Simulation summary

Formula & System & Method & Remark & Result \\
\hline
bare Cu(111) & reaction Ru(tmm)(CO)3 → Ru(tmm)(CO)2* + CO* (Ru(tmm)(CO)3 = tricarbonyl(trimethylenemethane)ruthenium) at a full inhibitor layer of butyl(dimethylamino)dimethylsilane (bound by SiMe2(nBu)(NMe2) → SiC8H20N* + ½ H2; 1.3 per nm²), 1.48 nm² cell, gas at 10 Pa & transition-state theory on r2SCAN+rVV10 & not checked against measurements; from a constrained structure, not a true saddle; the inhibitors move aside, over an unknown barrier; the top may be a constrained point on the way into the layer; the top may be too high; with estimated vibrations & log10 A (s⁻¹), reaction from the adsorbed state, 250 °C 13.0 \\
clean tungsten (110) surface & reaction ZrCl4 → ZrCl3* + Cl* at a full inhibitor layer of butanethiol (bound by BuSH → C4H9S* + ½ H2; 6.1 per nm²), at a gas pressure of 10 Pa, in a 1.48 nm² simulation cell & transition-state theory on optB88-vdW//r2SCAN+rVV10 & not checked against measurements; from a constrained structure, not a true saddle; the top may be a constrained point on the way into the layer; with estimated vibrations & Arrhenius activation energy for reaction from the adsorbed state (250 °C) 4.11 eV; log k (base 10, k in s⁻¹) for the surface reaction from the adsorbed state at 250 °C -27.5; base-10 logarithm of the reactive sticking coefficient, 250 °C -40.1 \\
methylated amorphous SiO2 (a model of SiOCH), with 2.8 Si-CH3 and 1.4 OH per nm², carrying the product of O-H* + Mo(PhEt)2 → O-Mo(PhEt)(PhEt·H)* & H2 adsorbed, 1.45 nm² cell & ωB97M-V//r2SCAN+rVV10 & not checked against measurements; one patch of a glass that a learned potential made; the precursor's own reaction is doubtful; the slab may have a lower form & molecular adsorption energy, E(surface + molecule) − E(surface) − E(molecule) -0.09 eV \\
clean ruthenium (0001) surface & reaction MeSO3H → O3SMe* + H* (by O-H scission; MeSO3H = methanesulfonic acid), 1.01 nm² surface unit cell & r2SCAN+rVV10 & not checked against measurements & reaction energy to the adsorbed products, relative to the separated reactants -2.86 eV \\
bare TiN(100) & (1,3-cyclohexadiene)(p-cymene)ruthenium adsorbed on a full inhibitor layer of butanethiol (bound by BuSH → C4H9S* + ½ H2; 5.6 per nm²), less one molecule per cell,, 1.78 nm² cell, gas at 10 Pa & transition-state theory on optB88-vdW//r2SCAN+rVV10 & not checked against measurements; the reference layer relaxed to a lower form; with estimated vibrations & log10 of the fractional coverage of physisorbed or chemisorbed intact molecules in equilibrium with the gas at 250 °C, not counting reactions -6.8 \\
aminated m-HfO2(001) with 3.8 bridging NH2/nm² and 3.8 bridging OH/nm² & tetrakis(dimethylamido)hafnium adsorbed, 1.06 nm² surface unit cell & rev-vdW-DF2//r2SCAN+rVV10 & not checked against measurements; crowded by its periodic images; the slab has a lower form & molecular adsorption energy, E(surface + molecule) − E(surface) − E(molecule) -0.96 eV \\
amorphous Si3N4 with 4.3 NH2 and 4.3 NH per nm² & tris(acetylacetonato)iridium adsorbed, 2.33 nm² cell & transition-state theory on ωB97M-V//r2SCAN+rVV10 & not checked against measurements; one patch of a glass that a learned potential made; the slab has a lower form & molecular desorption activation energy from the local Arrhenius slope at 250 °C 1.07 eV; log10 of the molecular desorption rate constant in s⁻¹ at 150 °C 6.4; log10 of the molecular desorption rate constant in s⁻¹ at 250 °C 8.9; log10 of the molecular desorption rate constant in s⁻¹ at 350 °C 10.5; log10 of the molecular desorption rate constant in s⁻¹ at 450 °C 11.7 \\
clean molybdenum (110) surface & reaction MoO2Cl2 → MoOCl2* + O* at a full inhibitor layer of hexanethiol (bound by HexSH → C6H13S* + ½ H2; 5.9 per nm²), less one molecule per cell,, 1.54 nm² surface unit cell & optB88-vdW//r2SCAN+rVV10 & not checked against measurements; the inhibitors move aside, over an unknown barrier; the reference layer relaxed to a lower form; the top may be a constrained point on the way into the layer & ΔE‡ relative to the separated reactants -0.38 eV; ΔE_TS = E_TS(with inhibitor) − E_TS(without inhibitor), best site on each surface 4.25 eV \\